First-principles data

rev-vdW-DF2 gives the conversion of adsorbed TiCl4 and adsorbed hydrogen into adsorbed TiCl3 and adsorbed HCl on Si/Ti-terminated Ti5Si3(0001) (remark: this method missed its lab check; the program warned about an electronic state; a much lower path may exist; the path's real top is probably higher; only an estimate, as no saddle converged) an activation barrier from the separately adsorbed reactants of 2.53 eV. r²SCAN on HSE06 geometries gives a K dopant on an Al site in AlN (charge -1, spin 1/2, about Cs symmetry, nucleus: N with 3 Al at 1.88 to 1.91 Å and 1 K at 2.29 Å, with the most spin) a quadrupole coupling eQVzz/h of ¹⁴N of 4.64 MHz and a net spin on the atom (in its Voronoi cell) of 0.743 electrons. PBEsol ΔSCF on r²SCAN+rVV10 geometries predicts that a Ru atom (bonded to 7 C, and to Co of the surface) of intact adsorbed tricarbonyl(1,3-cyclohexadiene)ruthenium on bare Co(0001) (coverage 1.19 per nm²) (remark: its lab check passed, but had no case like this; its calibration, in a metal, may not carry over; less sure for a transition metal in a compound) has a core-level Ru 3d5/2 binding energy (from the Fermi level, calibrated to one measured line) of 280.38 eV. rev-vdW-DF2//r²SCAN+rVV10 predicts that the reaction Ti(CF3COO)4* + 4 H* (on O) → Ti vacancy holding 4 H + Ti(CF3COO)4(g) at a top Ti atom (originally bonded to 5 O) on bare anatase TiO2(101) (1.55 nm² cell) (remark: not checked against measurements; a state may be metastable; the last uptake includes an O atom's return to its site) has a desorption energy of the etch product of 3.65 eV. r²SCAN+rVV10 predicts that a free-standing (101) film of 6 cation layers cut from tetragonal (P42/nmc) Hf0.5Zr0.5O2 (indexed on a 3.6 × 3.6 × 5.2 Å cell, Hf and Zr in alternate planes, bare, doped with 1 Ca for Hf and 1 O vacancy per 45 Å² cell, dopants in the second cation layer) (remark: this method missed its lab check; the doped film is only metastable; the doped film is only metastable with the dopants in the middle; includes a rearrangement of a face with the dopants in the middle) has a segregation energy from the film's middle (negative if favorable) of -0.859 eV per Ca. r²SCAN+rVV10 predicts that initially bare Mo(100), after adsorbing 1.3 Br per nm² (0.79 nm² cell) (remark: a rebuilt layer, which a real surface needn't reach; r2SCAN+rVV10's magnetism here may be an artefact) has a mean Bader charge before the modification (surface Mo bonded to 1 Br of the added atoms) of -0.10 e, a mean Bader charge after the modification (surface Mo bonded to 1 Br of the added atoms) of 0.04 e, a mean length of the intact back bonds to Mo before the modification (surface Mo bonded to 1 Br of the added atoms) of 2.713 Å and a mean length of the intact back bonds to Mo after the modification (surface Mo bonded to 1 Br of the added atoms) of 2.827 Å. PBEsol predicts that the band of the symmetric C-H stretch of CH3 bonded to Si (2 modes per cell) at the reacting site after the step SiMe3* → SiMe2* + Me* (earlier: SiMe3(NMe2) dissociates at its bond to NMe2) on pristine Ir(111) slab (cell area 1.0 nm²) (remark: not checked against measurements; the product may have lower forms) has an infrared intensity (per cell, field normal to the surface) of 1.2 km/mol. ωB97M-V/SMD//B3LYP-D4 with no outer waters gives aqueous [Ti(C5H7O2)(H2O)4]²⁺ (octahedral, doublet, ligand bound by 2 carbonyl O; ligand, in any protonation state: acetylacetonate) a HOMO energy of -9.017 eV, a LUMO energy (may be a diffuse state) of -0.131 eV, a continuum solvation energy of -866.9 kJ/mol and a dipole moment (about the center of mass) of 14.12 D. HSE06 + transition-state theory with r²SCAN prefactors gives an O vacancy holding one H in amorphous Sn-Zn oxide (Sn:Zn = 2:1) (mean over sites) (remark: a learned potential made the glass; not checked against measurements; in r2SCAN it would probably ionise first at some sites) a log10 of the lowest-barrier hop's rate per second (charge +1, from H on metal to a hydroxyl, at 100 °C) of -0.4, a log10 of the lowest-barrier hop's rate per second (charge +1, from H on metal to a hydroxyl, at 250 °C) of 3.5 and a log10 of the lowest-barrier hop's rate per second (charge +1, from H on metal to a hydroxyl, at 400 °C) of 5.7. PBEsol predicts that the fcc Cu Σ7(111) twist GB with a solute Zn atom (solute concentration at the boundary of 1 atom/1.16 nm²) (remark: only its sign in r2SCAN was checked against measurements) has a Rice-Wang change in the work of separation per solute atom (negative if embrittling) (solute at its most stable site on either fracture surface) of -0.19 eV. B3LYP-D4/C-PCM gives the second intermediate in the aqueous cleavage of the Sn-O bond of Sn(OH)3-OZn(OH)(H2O)2 (a cluster model of an oxide of In, Ga, Zn or Sn, such as IGZO or ITO) by HF with H3O⁺ (3 further explicit waters, etchant at 1 mol/L, its parts already together, a path on which the metal first binds the new group; at this point: with the bond whole and a new group other than water on the metal) an angle between the new bond and the bond to the leaving group of 79 degrees. LAK on r²SCAN geometries predicts that an O atom (of a hydroxyl; neighbours Ga at 2.06 Å (which has 5 O), In at 2.24 Å (4 O), In at 2.30 Å (5 O); H at 0.977 Å; 0.98 Å from the defect) at interstitial H (charge -1; as a hydroxyl; nearest metals Ga at 2.6 Å, In at 2.7 Å, In at 2.9 Å, In at 2.9 Å and Ga at 2.9 Å) in In-Ga-O in the amorphous phase (In:Ga at. ratio 1:1) (remark: such values missed their lab check; a learned potential made the glass; metals trap two of the electrons, and in HSE06 such forms are almost never as stable as charge +1) has a quadrupole coupling C_Q of ¹⁷O of -6.54 MHz and a field-gradient asymmetry η of 0.17. r²SCAN-D4/SMD//B3LYP-D4 predicts that the aqueous oxidation of the Si-Si bond of SiF3-SiH3 (a silicon cluster model) by H2O2 with F⁻ (nonconcerted oxidation, 3 additional explicit H₂O, 1 M preformed etchant complex) (remark: this method missed its lab check) has a Gibbs energy of the reactant complex relative to the separated reactants (25 °C) of 19.3 kJ/mol, a Gibbs energy of the first intermediate relative to the separated reactants (adduct, 25 °C) of -28.1 kJ/mol, a Gibbs energy of the second intermediate relative to the separated reactants (adduct, 25 °C) of 2.8 kJ/mol, a Gibbs energy of the third transition state relative to the separated reactants (Si-O forms, Si-Si breaks, O-O breaks and H transfer, 25 °C) of -11.3 kJ/mol and a Gibbs energy of the product complex relative to the separated reactants (25 °C) of -566.3 kJ/mol. DD-PBE0 on HSE06 geometries predicts that a vacancy–La defect pair (V_O–La_Hf) in HfZrO4 in #7 (polar orthorhombic phase, Hf and Zr in alternate (001) planes, charge 0, spin 1/2, on the O site with 2 Hf and 1 Zr at a mean 2.11 Å, about C1 symmetry, nucleus: Zr with 6 O at 2.04 to 2.23 Å, with the most spin) (remark: the isotropic part lacks core polarization) has an axial ⁹¹Zr hyperfine coupling b (A∥ = a + 2b) of -14.9 MHz. r2SCAN predicts that an O atom (bonded to 1 In and 3 Zn; 3.20 Å from the defect) at an O vacancy (charge 0; the missing O was bonded to 1 In and 2 Zn; nearest metals In at 1.3 Å, Zn at 1.7 Å, Zn at 2.7 Å, Zn at 2.8 Å and Zn at 3.2 Å) in non-crystalline In–Ga–Zn oxide with [In]:[Ga]:[Zn] = 5:1:6 (remark: not checked against measurements; a learned potential made the glass; includes a lasting rearrangement of the glass; with the core hole its sign may differ) has an initial-state O 1s binding-energy shift (relative to its element's mean in the defect-free film) of 0.00 eV and an initial-state O 1s binding-energy shift (relative to the same atom without the defect) of -0.12 eV. r²SCAN+rVV10 gives the reaction Si-N + CH3OH → Si-OCH3 + H-N of one molecule with one Si-N bond in Si28B24N54C8H10 model of amorphous SiBCN with 8 at.% hydrogen (representative scissile bond of 1.75 Å, attacked Si center 4-fold coordinated by N, departing N 3-fold by Si, angled 99° and 125° from that bond) (remark: the glass is a bond-switching model; other bonds change too; this glass's gap and easiest reactions may be those of defects; the attacked bond doesn't fully break) a zero-point correction to the transition-state energy (relative to the free gas and the empty glass) of -0.01 eV and a zero-point correction to the reaction energy (from the free gas and the empty glass) of 0.10 eV. PBEsol ΔSCF on r²SCAN+rVV10 geometries gives an F atom (in ClF, which has no bond to the surface; bonded to Cl) of reacted ClF3 (split into ClF (with no bond to the surface) and 2 × F (on Si)) on Si-face 4H-SiC(0001) with 1 ML of H in on-top sites (adsorbed at an areal density of 1.02/nm²) (remark: other products may be lower; less sure, as electrons probably drifted into a level that the hole pulls down; a charge-transfer final state, so the main line may lie higher) a core-level F 1s binding energy (from the vacuum level of the adsorbate-free surface, calibrated to one measured line) of 689.00 eV. harmonic transition-state theory on RPBE//rev-vdW-DF2 gives the reaction Ru(tmm)(CO)3* → Ru(CO)3* + tmm* on Al-terminated RuAl(100) precovered with 14.9 Al per nm² (1.61 nm² cell, tmm: trimethylenemethane) (remark: the barrier may be far too high, as the path may not begin at the reactant's lowest pose; the surface itself rearranges; the layer is metastable; the path may rise further; only an estimate, as no saddle converged; may be too fast, as any rise to the separated fragments isn't counted) a log10 of the reaction probability per collision from the gas (300 °C) of -16.9. HSE06 predicts that a Cd dopant on a Zr site in monoclinic ZrO2 in #14 (net spin moment: 2 μB for charge +2, 1 μB for charge +1) (remark: the same atoms are lower as another defect; such values missed their lab check) has an effective phonon energy (charge +2, along the +2/+1 configuration coordinate) of 30 meV, a relaxation energy (charge +1, from the geometry of charge +2) of 1.17 eV, a Huang Rhys factor (charge +1, from the geometry of charge +2) of 29 and an effective phonon energy (charge +1, along the +2/+1 configuration coordinate) of 35 meV. r²SCAN with HSE06 band edges predicts that a Na dopant on a Mg site in orthorhombic MgZnO2 in #26 (ordered alloy, under the most favorable growth conditions for the defect, Δμ_Na = -1.72 eV and Δμ_Mg = -4.85 eV relative to the elemental phases) (remark: the host itself is unstable; the chemical potentials are unsure; not checked against measurements) has a formation energy with Fermi level at valence band top (charge +1) of 2.16 eV, a formation energy with Fermi level at valence band top (charge -1) of 2.77 eV and a formation energy with Fermi level in mid gap of 0.83 eV. HISS gives vacant O site near the boundary between non-crystalline La2O3 and non-crystalline HfO2 (d = 2.3 Å into a-La2O3 from interface 1, 4 La nearest neighbors, E_F − E_V(a-La2O3) = 0, O2-molecule chemical potential) (remark: one site in one model; includes a wider rearrangement of the stack; a lower structure may be missing; not checked against measurements) a formation energy (charge +2) of -2.47 eV. r2SCAN gives a Ga atom (bonded to 4 O; to 5 O without the defect; 3.14 Å from the defect) at interstitial H (charge -1; as H on metal; nearest metals Zn at 1.6 Å, In at 2.0 Å, Zn at 2.7 Å, Zn at 2.8 Å and Zn at 3.1 Å) in amorphous In-Ga-Zn oxide (In:Ga:Zn = 4:2:3) (remark: not checked against measurements; a learned potential made the glass; usually not the lowest form at this charge; includes a lasting rearrangement of the glass; without the cell's charged background, about 0.2 eV higher per unit of positive charge; with the core hole its sign may differ) an initial-state Ga 1s binding-energy shift (relative to its element's mean in the defect-free film) of 0.18 eV and an initial-state Ga 1s binding-energy shift (relative to the same atom without the defect) of -0.09 eV. RPBE + transition-state theory with a kT/h prefactor gives V_O near the interfaces of SiO2 on the two polar faces of 4H-SiC (3.1 Å into the amorphous SiO2 from interface 1, the Si face, (0001), of 4H-SiC against SiO2, total charge 0, reaction: Si-Si + a free H atom → Si• + H-Si, or a bridge of H) (remark: one path at one site in one model; the reactants have a lower arrangement; not checked against measurements) a log10 of the zero-point-corrected forward rate per second (at 125 °C) of 7.5 and a log10 of the zero-point-corrected forward rate per second (at 400 °C) of 10.0. r2SCAN gives HfO2 in Pca21 (polar orthorhombic structure, axes b < c < a, in tension along [001], other stresses relaxed) (remark: not checked against measurements; the functionals may not fail in the same way) an engineering tensile strain at the peak stress of 9.1 %. r2SCAN predicts that a Ga atom (bonded to 4 O at 1.83 to 1.85 Å) in amorphous Ga2O3 (sample 6, generated by quenching, no defect introduced) (remark: such values missed their lab check; a learned potential made the glass; the sign means little, as η is near 1) has a quadrupole coupling C_Q of ⁷¹Ga of -13.8 MHz and a field-gradient asymmetry η of 0.91. rev-vdW-DF2 on r²SCAN+rVV10 geometries predicts that the reaction Si-C + HCl → Si-Cl + H-C of one molecule with one Si-C bond in amorphous Si-O-C network in which 9% of the atoms are C and none are H (model stoichiometry Si42C10O64) (lowest-lying among such bonds considered) (remark: the same calculation in r2SCAN+rVV10 missed its lab check on reaction energies; the glass is a bond-switching model) has a reaction energy (from the free gas and the empty glass, negative if favourable) of -1.69 eV. optB88-vdW//rev-vdW-DF2 gives the reaction SiF2CH3* → SiFCH3* + F* on Ni/Si-terminated NiSi(010) (axes b < a < c) (remark: not checked against measurements) a reaction energy (each species adsorbed separately) of -0.34 eV. HSE06 gives interstitial H near the interface of GeO2 on Ge(001) (1.9 Å into the amorphous GeO2 from interface 2, bonded to 1 O at charge +1, bonded to 1 Ge at charge -1) (remark: one site in one model; one charge is only metastable; its rebonding leaves an atom further out short of a bond; this method missed its lab check) a transition level above valence band of Ge (+1/-1) of 0.82 eV, a transition level below conduction band of Ge (+1/-1) of -0.16 eV, a transition level above valence band of amorphous GeO2 (+1/-1) of 4.05 eV and a transition level below conduction band of amorphous GeO2 (+1/-1) of 1.14 eV. r2SCAN gives an In–In defect pair (In_Ge–In_Ge) in Ge (net spin moment: 1 μB for charge -1, 0 μB for charge -2) (remark: the pair isn't bound at some charges; one charge would lose its carrier to a band; such energies were too low in their lab check) a vertical photoionization energy (electron release from charge -2) of 0.10 eV and a vertical emission energy if radiative (hole capture at charge -2) of 0.34 eV. rev-vdW-DF2 predicts that COOH adsorbed on CO-precovered Rh(211) with 9.4 CO per nm² (surface cell area 1.07 nm²) (remark: the layer rearranges into a higher form than its reference, and a lower one may exist) has a shortest bond from adsorbate O to surface Rh of 2.09 Å, a shortest bond from adsorbate C to surface Rh of 2.02 Å, a longest O-C bond length within the adsorbate of 1.31 Å and a O-H bond length within the adsorbate of 1.00 Å. PBEsol on rescaled r²SCAN geometries gives diffusion of interstitial Cl in hexagonal TaN in #187 (stable configuration: substitutional Cl on the N sublattice plus the ejected N atom) (remark: not checked against measurements; the small cell strains the interstitial, raising its energy; the small cell strains the saddle, raising its energy; a lower path may have been missed; reaching this path from the most stable site may cost more) a migration barrier for diffusion in three dimensions (without zero-point energy) of 4.13 eV and a migration barrier for diffusion in three dimensions (with zero-point energy from r2SCAN) of 4.11 eV. HSE06 ΔSCF on r²SCAN geometries gives a La–La defect pair (La_Al–La_Al) in alpha-Al2O3 (charge 0, atom: O with 2 Al at 1.79 to 1.92 Å and 2 La at 2.14 to 2.39 Å, 2.1 Å from the defect) (remark: such values missed their lab check) a core-level O 1s binding-energy shift (relative to the perfect crystal) of -1.14 eV.